r2SCAN+rVV10 predicts that the reaction Si-Si + H2 → Si-H + H-Si of one molecule with one Si-Si bond in a-Si:H with 10 at.% H (H12Si108 model) (at one reaction site screened for a low transition-state energy, with a 2.37 Å bond, first shell of attacked Si: 4 Si, of leaving Si: 4 Si at 84°, 121° and 131° from that bond) (remark: a learned potential made the glass; some cells of the glass have a lower form) has a zero-point energy correction to the pre-reaction complex energy (relative to the free gas and the empty glass) of 0.08 eV and a zero-point energy correction to the reaction energy (relative to the free gas and the empty glass) of 0.15 eV. r2SCAN+rVV10 predicts that the reaction Si-CH3 + NH3 → Si-NH2 + CH4 of one molecule with one Si-CH3 bond in hydrogenated amorphous silicon carbonitride (a-SiCN:H, 39 at.% H, Si36N22C28H54 cell) (single typical site: bond length 1.87 Å, Si under attack with 1 N and 3 C neighbors, departing C with 3 H and 1 Si neighbors and angles to the bond of 105°, 113° and 116°) (remark: the glass is a bond-switching model) has a zero-point energy correction to the pre-reaction complex energy (relative to the free gas and the empty glass) of 0.13 eV, a transition-state ΔZPE with respect to the free molecule and the bare glass of -0.02 eV and a zero-point energy correction to the energy of reaction (from the gas-phase molecule and the empty glass, with the by-product released as free gas) of 0.00 eV.